First-principles data

| crystal | space group | system | functional | remark | result |
|---|---|---|---|---|---|
| orthorhombic MgCd<sub>3</sub>SeTe<sub>3</sub> | Amm2 | - | PBEsol | - | calculated largest gap near E<sub>F</sub> 0.654 eV; calculated energy gap between occupied and unoccupied states 0.654 eV |
| tetragonal NbRu<sub>3</sub>Ge<sub>2</sub> | P4/mmm | (101)-oriented surface, 11.4 Å thick layer | r2SCAN+SOC | - | work function Φ 4.53 eV |
| SrAu2Al2 | I4/mmm | (100) surface, 6.5 Å film | r²SCAN | - | specific surface energy 1.05 J m⁻² |
| cubic Y<sub>3</sub>Cu<sub>3</sub>Sb<sub>4</sub> | I-43d | substitutional As impurity at the Sb site (As<sub>Sb</sub>), on 1 of 16 sublattice sites | MACE-MPA-0 (machine-learned potential) | - | substitution energy -0.09 eV |
| cubic PdNiZnIn | F-43m | (110)-oriented surface, 10.9 Å thick layer | PBEsol | - | work function Φ 4.65 eV |
| trigonal MgCdZn<sub>2</sub>S<sub>4</sub> | P3m1 | substitutional Al impurity at the Cd site (Al<sub>Cd</sub>), on 1 of 4 sublattice sites | AM05 | doubtful: it includes the strain energy of another functional's geometry | substitution energy 0.53 eV |
| cubic LaScAl<sub>4</sub> | F-43m | substitutional Zr impurity at the La site (Zr<sub>La</sub>), 25% Zr doping | sX-LDA | - | DOS within ~0.4 eV of E<sub>F</sub> 0.504 states/eV per atom |
| Pt3Sn4 | C2/m | - | r²SCAN | - | calculated electronic band gap 0.00 eV |